DFT results

Within DFT-r2SCAN, Zn4SeS3 (I-42m, No. 121) (temperature: 300) is found to have a c-axis lattice thermal conductivity at 300 K from the Boltzmann transport equation with r2SCAN of 23.75 W/m-K.

Within DFT-r2SCAN, CuBe2AlO4 (P-3m1) (temperature: 300) is found to have a c-axis lattice thermal conductivity at 300 K from the Boltzmann transport equation with r2SCAN of 56.56 W/m-K.

Be2B2O5 (P21) (temperature: 300) was studied in DFT-r2SCAN, where its c-axis lattice thermal conductivity at 300 K from the Boltzmann transport equation with r2SCAN equals 60.43 W/m-K.

MgZr(BO3)2 (R-3, No. 148) (temperature: 300) was studied in DFT-r2SCAN, where its c-axis lattice thermal conductivity at 300 K from the Boltzmann transport equation with r2SCAN equals 7.89 W/m-K and its phonon thermal conductivity divided by linear expansion coefficient at 300 K from r2SCAN equals 1.44 MW/m.

Within DFT-r2SCAN, CdGe8S (R3m, No. 160) (temperature: 300) is found to have a c-axis lattice thermal conductivity at 300 K from the Boltzmann transport equation with r2SCAN of 7.96 W/m-K and a r2SCAN gain in phonon thermal conductivity at 300 K with all elements monoisotopic of 8.6 %.

T2-MgAl2C2 (temperature: 300) was studied in DFT-r2SCAN, where its c-axis lattice thermal conductivity at 300 K from the Boltzmann transport equation with r2SCAN equals 14.90 W/m-K and its r2SCAN gain in phonon thermal conductivity at 300 K with all elements monoisotopic equals 2.6 %.

antifluorite Ca2Si (temperature: 300) was studied in DFT-r2SCAN, where its c-axis lattice thermal conductivity at 300 K from the Boltzmann transport equation with r2SCAN equals 9.00 W/m-K.

Within DFT-r2SCAN, BaGa4Te7 (Pmn21) (temperature: 300) is found to have a c-axis lattice thermal conductivity at 300 K from the Boltzmann transport equation with r2SCAN of 0.65 W/m-K.

MgAl2SiN4 (Pmn21, No. 31) (temperature: 300) was studied in DFT-r2SCAN, where its c-axis lattice thermal conductivity at 300 K from the Boltzmann transport equation with r2SCAN equals 107.77 W/m-K.

InSbSi2Te6 (R3, No. 146) (temperature: 300) was studied in r2SCAN+rVV10, where its c-axis lattice thermal conductivity at 300 K from the Boltzmann transport equation with r2SCAN equals 0.73 W/m-K.

MgBeSi2As4 (I-4, No. 82) (temperature: 300) was studied in DFT-r2SCAN, where its c-axis lattice thermal conductivity at 300 K from the Boltzmann transport equation with r2SCAN equals 29.47 W/m-K.

LuOF (F-43m, No. 216) (temperature: 300, grain: 20) was studied in DFT-r2SCAN, where its c-axis lattice thermal conductivity at 300 K from the Boltzmann transport equation with r2SCAN equals 11.54 W/m-K.